{"compound": "clean monoclinic ZrO2(-111) slab", "system": "surface Zr atom (bonded to 6 O, and to O of the adsorbate; 1.3 Å below the adsorbate-free surface's top heavy atom) beside intact adsorbed EtOH, θ = 0.75 nm⁻²", "method": "r2SCAN+rVV10", "length of the shortest zirconium–oxygen bond [angstrom]": 2.11, "longest Zr–O bond length [angstrom]": 2.22, "Zr–O bond length to the adsorbate [angstrom]": 2.26}